r2SCAN meta-GGA run on diffusion of the pair of substitutional S and a vacancy on Ru sites along the Σ5 (210)[001] symmetric tilt grain boundary in CsCl-type RuAl (remark: not checked against measurements; the defect's lowest form includes an antisite, and might come apart) finished: segregation energy of the defect from the RuAl lattice interior (negative = trapped at the boundary) = -1.93 eV